Calculated properties

## gaseous GaMe3(NHMe2), name: (dimethylamine)trimethylgallium
PBE0-D3(BJ)//ωB97X-D3(BJ) results
remark: not checked against measurements
vertical ionization energy: 8.49 eV
adiabatic ionization energy: 7.55 eV